Simulation summary

We ran SCAN on Ti3Co3Ge2Si (P-6) (+2% biaxial strain in the (0001) plane) and found that its density of states within about 0.2 eV of the Fermi level is 0.810 states/eV per atom.